1. amorphous InGaZnO₄ generated with a cooling rate of 270 K/ps, Zn atom (bonded to 3 O at 1.85 to 1.96 Å), quenched sample no. 2, free of defects: LAK on r2SCAN geometries (remark: such values missed their lab check; a learned potential made the glass) ⁶⁷Zn C_Q 54.2 MHz
2. [Ru(H₂O)₆]3+ + C₂H₄NO₂- = [Ru(C₂H₄NO₂)(H₂O)₄]2+ + 2 H₂O (aqueous), ligand, in any protonation state: acetohydroxamate: ωB97M-V/SMD//B3LYP-D4 with no outer waters (remark: this method missed its lab check; the method's mean absolute error on like measurements is 8.1 log units) log K for binding at 25 °C 33.1, standard molar Gibbs energy of reaction at 25 °C -189.1 kJ/mol
3. perovskite BaTiO3 with 3 Zr for Ti in 8 formula units, one quasi-random cell, stress-free: DFT-PBEsol (remark: not checked against measurements) energy of formation from the perovskites, 0.625 BaTiO₃ + 0.375 BaZrO₃ 33.1 meV per formula unit
4. bare Si(100), with buckled dimers (p(2×2)), C atom (bonded to H and 2 C; one of 3 alike) of intact adsorbed aniline, coverage 0.85 per nm²: PBEsol ΔSCF on r2SCAN+rVV10 geometries (remark: less sure, as electrons probably drifted into a level that the hole pulls down) C 1s binding energy (referenced to the vacuum level of the adsorbate-free surface, calibrated to one measured line) 289.59 eV
5. aqueous Si–Cl bond breaking by H2O with HF as promoter in SiH₂(SiH₃)–Cl (cluster model for Si following halogen-based etching), 3 additional explicit waters, etchant concentration 1 mol/L, direct mechanism with no adduct formation, alternative to the lowest-energy path located: DLPNO-CCSD(T)/CBS//B3LYP-D4 plus ωB97M-V/SMD solvation (remark: this method missed its lab check) Gibbs free energy of activation ΔG‡ at 25 °C for the greatest climb from the reactants or any previously reached minimum 57.2 kJ/mol
6. aluminum nitride (AlN), beryllium substitutional on aluminum (Be_{Al}), direction-averaged, q = -1, n_def = 1e20 cm⁻³, carrier-phonon scattering not included: r2SCAN + T-matrix and Boltzmann transport (remark: this method missed its lab check on dopants that give free carriers; the defect's scattering is probably a little low) κL (300 K, defect IFC perturbation only) 249 W m⁻¹ K⁻¹
7. methylated amorphous SiO₂ as a model for SiOCH, with 2.8 Si–CH₃ nm⁻² and 1.4 OH nm⁻², reaction O-H* + Ru(EtCp)2 → O-Ru(EtCp)* + EtCpH (Ru(EtCp)2 = bis(ethylcyclopentadienyl)ruthenium) at a full inhibitor layer of (dimethylamino)trimethylsilane (bound by SiMe3(NMe2) + H* → SiC3H9* + C2H7N; 0.7 per nm²), 1.45 nm² supercell: rev-vdW-DF2//r2SCAN+rVV10 (remark: not checked against measurements; one patch of a glass that a learned potential made; the slab may have a lower form) apparent activation energy relative to the separated reactants 1.81 eV, activation barrier from the adsorbed state 2.48 eV, shift of the transition-state energy by the inhibitor, inhibited less uninhibited surface, each at its best site 0.61 eV, ΔE_rxn (separated reactants → adsorbed products) 1.04 eV, ΔEr for non-interacting reactants going to non-interacting products 2.47 eV
8. β-Si₃N₄(0001) with surface group densities of 6.0 nm⁻² for OH and 6.0 nm⁻² for NH, etch step (*N)2(*NH)Si(OH) + HF(g) → (*N)(*NH)SiF(OH) + *NH (HF breaking the Si-N back bond (to *N), with a neighbouring group of the surface as the proton's relay), 1.50 nm² surface cell: RPBE//r2SCAN+rVV10 (remark: not checked against measurements; the surface is metastable, as it has a lower form) energy of adsorption before reaction (negative = favourable) -0.27 eV, E_rxn (product minus isolated reactants) 0.85 eV, energy change on forming the product from the separated reactants at the most favourable site identified 0.01 eV
9. clean (0001) surface of ruthenium, surface Ru atom (bonded to H and 9 Ru; level with the adsorbate-free surface's top heavy atom) beside reacted RuCpEt(CO)2 (split into C8H10ORu (on Ru) and CO (on Ru)), adsorbate coverage of 0.99 per nm²: RPBE ΔSCF on r2SCAN+rVV10 geometries (remark: its lab check passed, but had no case like this; other products may be lower) Ru 3d5/2 core-level binding energy (CLBE, Fermi-level reference, aligned to one measured peak) 279.69 eV, Ru 3d5/2 core-level shift with respect to the substrate line -0.30 eV
10. sinoite (disilicon dinitride oxide), vacancy–vacancy complex (Va_{O}–Va_{Si}), charge -1, spin 1/2, about C1 symmetry, nucleus: Si with 1 O at 1.64 Å and 3 N at 1.69 to 1.76 Å, 1.69 Å from the atom with the most spin: r2SCAN on HSE06 geometries net unpaired spin inside the atomic Voronoi polyhedron 0.003 electrons
11. Al,Ga-codoped m-Hf₀.₅Zr₀.₅O₂ (P21/c), 3.12% Al and 3.12% Ga per cation site, compensating V_O on 1.56% of O sites, fully relaxed Hf₁₅Zr₁₅AlGaO₆₃ supercell, one special quasi-random structure: HSE06 on r2SCAN+rVV10 geometries (remark: not checked against measurements) theoretical band gap Eg (counting any defect levels) 5.32 eV
12. gaseous BiMe2(NEtMe): PBE0-D3(BJ) d(Bi-C), centre to ligand 2.244 angstrom, d(Bi-N), centre to ligand 2.181 angstrom, q_IAO of the central Bi 0.83 e, QTAIM charge on the central Bi 1.09 e
13. c-indium oxide, molybdenum substitutional on indium (Mo_{In}), In site with C2 symmetry, charge state +3, free-carrier scattering neglected, defect concentration 1 × 10²⁰ cm⁻³: PBEsol (partly with r2SCAN force constants) + T-matrix and Boltzmann transport (remark: the same calculation in r2SCAN missed its lab check on dopants that give free carriers; the defect's scattering is probably a little low) κL (300 K, defect IFC perturbation only) 10.2 W m⁻¹ K⁻¹
14. Hf₀.₅Zr₀.₅O₂ in the polar orthorhombic Pca2_1 structure with La replacing 6.25% and Ti replacing 3.12% of the cations, charge-balanced by vacancies on 1.56% of the O sites, fully relaxed Zr₁₅Hf₁₄La₂TiO₆₃ supercell, one special quasi-random structure: hybrid DFT (HSE06) (remark: not checked against measurements) theoretical band gap Eg (counting any defect levels) 4.78 eV
15. gas-phase reaction CoCp(C2H4)2 + NH3 → Co(NH2)(C2H4)2 + CpH: transition-state theory on PBE0-D3(BJ)//ωB97M-V (remark: not checked against measurements; the products need a change of spin; the barrier from the reactants' complex may be much higher) lg(k′/s⁻¹) at 200 °C and 100 Pa coreactant partial pressure, pseudo-first-order -14.8, lg(k′/s⁻¹) at 300 °C and 100 Pa coreactant partial pressure, pseudo-first-order -11.5, lg(k′/s⁻¹) at 400 °C and 100 Pa coreactant partial pressure, pseudo-first-order -9.3
16. ZnF₂(110) slab, reaction ZnI2* → Zn vacancy + ZnI2(g) at a top Zn atom (originally bonded to 5 F), 1.65 nm² surface cell: rev-vdW-DF2//r2SCAN+rVV10 (remark: not checked against measurements; a state may be metastable) E_des of the etch product 2.05 eV
17. unsupported (110) nanosheet comprising 8 cationic layers of orthorhombic Pca21-HfO₂, polar c axis, coverage of 2 H₂O per 36 Å² on each face: one-shot HSE06 on r2SCAN+rVV10 orbitals and geometries (remark: not checked against measurements) energy with respect to the bulk monoclinic (P21/c) phase and isolated H₂O at 0 K 93.0 meV per cation, energy of the parent bulk crystal relative to the bulk monoclinic (P21/c) phase 71.9 meV per cation
18. gaseous RhCp(CO), name: carbonyl(cyclopentadienyl)rhodium: ωB97M-V//ωB97X-D3(BJ) (remark: a ground state's spin is unsure) cation energy change on optimisation from the neutral molecule's geometry -0.27 eV, energy of the relaxed anion relative to the anion at the neutral geometry -0.32 eV
19. otherwise hydrogen-covered Ge₀.₈₇₅Sn₀.₁₂₅(001)-(2×1) surface, epitaxially strained to the Ge lattice parameter (−1.9%), reaction Ge2H6(g) → GeH3* + GeH3* (dissociative adsorption) at the two atoms of one dimer (bare Ge and bare Ge), 2.56 nm² surface cell: transition-state theory on HSE06-D3(BJ)//r2SCAN+rVV10 (remark: r2SCAN+rVV10 missed its lab check on barriers; one random arrangement of the alloy) log10 of the reaction rate per free site in s⁻¹ from the gas at 1 Torr and 300 °C 2.2, log10 of the reaction rate per free site in s⁻¹ from the gas at 1 Torr and 400 °C 2.1, log10 of the reaction rate per free site in s⁻¹ from the gas at 1 Torr and 500 °C 2.0, log k (base 10, s⁻¹) referenced to the adsorbed state, T = 300 °C 7.2, log k (base 10, s⁻¹) referenced to the adsorbed state, T = 400 °C 7.9, log k (base 10, s⁻¹) referenced to the adsorbed state, T = 500 °C 8.5
20. reaction CN* → C* + N* on Mo/N-terminated β-Mo2N(001): r2SCAN+rVV10//rev-vdW-DF2 (remark: not checked against measurements) reaction energy with each species adsorbed separately -0.88 eV
21. aqueous half-reaction [MoF5(H2O)] + e⁻ ⇌ [MoF5(H2O)]⁻: LC-ωPBE-D3(BJ)/SMD//B3LYP-D4 with no outer waters and a literature proton hydration energy (remark: the same calculation in ωB97M-V/SMD missed its lab check; the method's mean absolute error on like measurements is 0.44 V) standard electrode potential vs SHE 1.07 V
22. Pca2₁ ZrO₂ with Lu on 6.25% and Ta on 6.25% of the cation sites, all stresses relaxed to zero, one SQS model Zr₂₈Lu₂Ta₂O₆₄, homogeneous (not domain-wall) switching with polar and spacer layers swapped: DFT (r2SCAN) (remark: the same calculation in r2SCAN+rVV10 missed its lab check; another path to the same state is lower; real films switch at far lower fields) theoretical intrinsic coercivity from the steepest slope of the polarization-reversal path, forward 11.2 MV/cm, intrinsic coercive field from the maximum slope of the switching path, backward 11.6 MV/cm
23. scandium trialuminide (Al₃Sc) (space group Pm3̄m, No. 221), aluminum vacancy diffusion, self-diffusion, element-rich limits from the pure elements or the onset of spontaneous vacancy formation, other compounds neglected: DFT (r2SCAN) (remark: this method missed its lab check; diffusion in real samples may be far faster) diffusion activation energy at the equilibrium vacancy concentration under Al-rich conditions 2.57 eV, diffusion activation energy at the equilibrium vacancy concentration under Sc-rich conditions 1.91 eV
24. MgCl2(10-14), reaction Mg(PEt3)* + 2 Cl* → Mg vacancy + MgCl2(PEt3)(g) at a top Mg atom (originally bonded to 5 Cl), 1.56 nm² cell: rev-vdW-DF2//r2SCAN+rVV10 (remark: not checked against measurements) E_des of the etch product 3.08 eV